Task: estimate the r²SCAN+rVV10 result for orthorhombic Hf$_{2}$N$_{2}$S (Immm).
Answer: lattice thermal conductivity along the a axis at 300 K from the Boltzmann transport equation with r2SCAN 19.46 W/m-K, lattice thermal conductivity along the b axis at 300 K (BTE, r2SCAN) 18.07 W/m-K, lattice contribution to the c-axis thermal conductivity at 300 K from Boltzmann transport theory at the r2SCAN level 8.41 W/m-K, cutoff MFP giving half of the total lattice thermal conductivity at 300 K by the BTE with the r2SCAN meta-GGA 67.3 nm, Tr(κ$_{L}$)/3 of the isotopically pure material at 300 K (BTE, r2SCAN functional) 15.41 W/m-K and 4-phonon to total scattering rate ratio for heat-carrying modes (phonon BTE, r2SCAN, 300 K) 11.7 %

Q: What does r2SCAN meta-GGA give for monoclinic Ga$_{3}$YN$_{4}$ (Cm)?
A: The lattice thermal conductivity along the a axis at 300 K from the Boltzmann transport equation with r2SCAN is 20.87 W/m-K, the lattice thermal conductivity along the b axis at 300 K (BTE, r2SCAN) is 35.27 W/m-K, the lattice contribution to the c-axis thermal conductivity at 300 K from Boltzmann transport theory at the r2SCAN level is 17.87 W/m-K, the cutoff MFP giving half of the total lattice thermal conductivity at 300 K by the BTE with the r2SCAN meta-GGA is 54.9 nm, the Tr(κ$_{L}$)/3 of the isotopically pure material at 300 K (BTE, r2SCAN functional) is 24.72 W/m-K and the 4-phonon to total scattering rate ratio for heat-carrying modes (phonon BTE, r2SCAN, 300 K) is 3.0 %.

Task: estimate the r2SCAN meta-GGA result for tetragonal CaLi$_{2}$GeO$_{4}$ (I-42m).
Answer: lattice thermal conductivity along the a axis at 300 K from the Boltzmann transport equation with r2SCAN 8.77 W/m-K, lattice thermal conductivity along the b axis at 300 K (BTE, r2SCAN) 8.77 W/m-K, lattice contribution to the c-axis thermal conductivity at 300 K from Boltzmann transport theory at the r2SCAN level 5.67 W/m-K, cutoff MFP giving half of the total lattice thermal conductivity at 300 K by the BTE with the r2SCAN meta-GGA 20.6 nm, Tr(κ$_{L}$)/3 of the isotopically pure material at 300 K (BTE, r2SCAN functional) 7.90 W/m-K and 4-phonon to total scattering rate ratio for heat-carrying modes (phonon BTE, r2SCAN, 300 K) 13.0 %

Q: What does r2SCAN meta-GGA give for H-LaBO3 (P21/m)?
A: The lattice thermal conductivity along the a axis at 300 K from the Boltzmann transport equation with r2SCAN is 3.01 W/m-K, the lattice thermal conductivity along the b axis at 300 K (BTE, r2SCAN) is 2.53 W/m-K, the lattice contribution to the c-axis thermal conductivity at 300 K from Boltzmann transport theory at the r2SCAN level is 1.75 W/m-K, the cutoff MFP giving half of the total lattice thermal conductivity at 300 K by the BTE with the r2SCAN meta-GGA is 10.0 nm, the Tr(κ$_{L}$)/3 of the isotopically pure material at 300 K (BTE, r2SCAN functional) is 2.52 W/m-K and the 4-phonon to total scattering rate ratio for heat-carrying modes (phonon BTE, r2SCAN, 300 K) is 18.0 %.